Calculated properties

Within DFT (r2SCAN), a Zn atom (bonded to 3 O; to 4 O without the defect; 2.50 Å from the defect) at an O vacancy holding two H (charge 0; as two H on metals; the missing O was bonded to 2 In and 1 Zn; nearest metals In at 2.1 Å, In at 2.5 Å, Zn at 2.5 Å, Zn at 2.6 Å and Zn at 3.7 Å) in low-density amorphous structure of InGaZnO4 at 4.75 grams per cubic centimetre (remark: not checked against measurements; a learned potential made the glass; with the core hole its sign may differ) is found to have an initial-state ΔBE(Zn 1s) vs. the Zn mean in the defect-free film of 0.71 eV and a defect-induced initial-state shift in the Zn 1s binding energy of the same atom of 0.61 eV.